DFT results

We ran HISS on a near-interface arsenic vacancy in the HfO2/Ga-terminated GaAs(001) stack (depth 1.8 Å into GaAs from interface 1 (top cation-terminated GaAs(001)/HfO2 interface), bonded to 4 Ga) (remark: one site in one model; one charge is only metastable; the defect moves or rebonds away from this site; not converged with the cell's size; the same calculation in HSE06 missed its lab check) and found that its -3/-4 trap level above the GaAs valence band edge is 2.76 eV.
We ran HISS on interstitial H in the near-interface region of a pseudomorphic In0.5Ga0.5P/GaAs(001) heterostructure (7.1 Å inside GaAs from interface 1, neighbours 1 As + 1 Ga (charge +1) and 1 Ga (charge -1)) (remark: one site in one model; a metastable level in HSE06; the same calculation in HSE06 missed its lab check) and found that its +1/0 trap level above the GaAs valence band edge is 1.43 eV and its 0/-1 trap level above the GaAs valence band edge is 0.63 eV.
When a near-interface arsenic vacancy in the Al2O3/Ga-terminated GaAs(001) stack (1.7 Å deep in GaAs, from interface 1 at its cation-terminated top (001) face bordering Al2O3) is calculated with HISS (remark: one site in one model; the defect moves or rebonds away from this site; includes a wider rearrangement of the stack; the same calculation in HSE06 missed its lab check), the -1/-3 trap level above the GaAs valence band edge is 1.22 eV.
When interstitial H in the near-interface region of a pseudomorphic Al0.25Ga0.75As/GaAs(001) heterostructure (2.8 Å into the Al0.25Ga0.75As from interface 1, bonded to 1 As + 1 Ga at charge +1, bonded to 1 Al at charge -1) is calculated with TASK (remark: one site in one model; its depth differs with its charge; the same calculation in HSE06 missed its lab check), the +1/-1 trap level above the GaAs valence band edge is 0.62 eV.